First-principles data

## Ca4Al3GaO10 (C2/m)
DFT (LDA) results
remark: doubtful: it includes the strain energy of another functional's geometry
ΔE_mix vs. Fmmm Ca2Al2O5 and Fmmm Ca2Ga2O5: 10.68 meV atom⁻¹